First-principles data

1. wurtzite AlN(0001) film sandwiched between two Al(111) electrodes under short-circuit boundary conditions, 8 cation planes thick, fcc Al strained to fit the film, abrupt single-domain model, polarized from bottom to top, with one N moved from the film's outermost layer into the electrode at the top interface, one per 58 Å², neutral cell: r2SCAN+rVV10 (remark: not checked against measurements; an electrode reconstructed) distance between the vacant site and its nearest N neighbour in the relaxed structure 2.98 Å, distance between the vacant site and its nearest Al neighbour in the relaxed structure 1.80 Å, distance from the moved N to the nearest Al (after relaxation) 1.86 Å